First-principles data

With PBEsol, we obtain for the (010) surface of SnGe4Si (Imm2) (8.2 Å film, hydrogen-capped) an electron affinity χ of 3.6 eV.